We ran r2SCAN+rVV10 on the point defect Bi_Se in monoclinic As2Se3 [P21/c, No. 14] (on the 4e site with 2 As neighbours at a mean 2.45 Å) and found that its local magnetic moment on the Bi atom in charge state 0, within its PAW sphere is 0.41 μB.